DFT results

| Crystal | Space group | System | Method | Remark | Equilibrium E_a for Hf-vacancy-assisted diffusion from the ground-state site, Hf-rich [eV] | Equilibrium E_a for Hf-vacancy-assisted diffusion from the ground-state site, N-rich [eV] |
|---|---|---|---|---|---|---|
| cubic HfN | Fm-3m | Li impurity, rich limits set by the pure elements or spontaneous vacancies, ignoring other compounds | r2SCAN | this method missed its lab check | 4.58 | 3.70 |